Calculated properties

With DFT-r2SCAN, we obtain for the (10-10) surface of Sr2CdO3 (P-3m1) (9.2 Å film) a VBM depth below vacuum of 4.11 eV.

With DFT-r2SCAN, we obtain for the (10-10) surface of MgCd2S3 (P-3m1) (9.8 Å film) a VBM depth below vacuum of 5.32 eV.

Calculations on the (11-20) surface of Ga5N2PAs2 (R3m) (5.5 Å film) with DFT-r2SCAN (remark: doubtful: the cell's symmetry or starting geometry may have kept it from a lower structure) yield a VBM depth below vacuum of 5.29 eV.

With DFT-PBEsol, we obtain for the (11-20) face of TlAsF6 (R-3) (slab thickness = 7.6 Å) a VBM depth below vacuum of 8.95 eV.

Calculations on a nanosheet of GaAlS3 (Cmc2_1) (layer count 1) with HSE06+D3 yield a VBM depth below vacuum of 7.42 eV.

With DFT-PBEsol, we obtain for the (100) face of Pb4CdS3Se2 (I4mm) (slab thickness = 8.4 Å) a VBM depth below vacuum of 4.71 eV.

With DFT-HSE06, we obtain for the (11-20) surface of MgPbF6 (R-3) (5.3 Å film) a VBM depth below vacuum of 10.65 eV.

Calculations on the (010) face of Al2Te3 (Cc) (slab thickness = 12.7 Å) with MGGAC yield a VBM depth below vacuum of 5.68 eV.

With DFT-PBEsol, we obtain for the (100) face of CsRb2MgBr5 (Immm) (slab thickness = 5.2 Å) a VBM depth below vacuum of 5.43 eV.

With MS0, we obtain for a (11-20)-oriented film of Rb2YScS4 (about 8 Å thick, with sodium in place of the outermost rubidium) a VBM depth below vacuum of 4.59 eV.

Calculations on the (110) face of K2MnHgCl6 (P-1) (slab thickness = 14.4 Å) with HISS (remark: not the ground state) yield a VBM depth below vacuum of 8.24 eV.

Calculations on the (001) face of RhBiSe (P2_13) (slab thickness = 12.6 Å) with DFT-r2SCAN yield a VBM depth below vacuum of 4.68 eV.

With r²SCAN+D3(BJ)-ATM, we obtain for the (010) face of Li2BrI (Cm) (slab thickness = 8.6 Å) a VBM depth below vacuum of 6.94 eV.

Calculations on the (010) face of RbSbF3Br (P-1) (slab thickness = 20.4 Å) with DFT-PBEsol yield a VBM depth below vacuum of 5.97 eV.

Calculations on the (11-20) surface of In2Ga2N3As (P3m1) (5.3 Å film) with DFT-r2SCAN yield a VBM depth below vacuum of 5.27 eV.

With r²SCAN+D3(BJ)-ATM, we obtain for the (110) face of MgO2 (Pa-3) (slab thickness = 3.4 Å) a VBM depth below vacuum of 6.21 eV.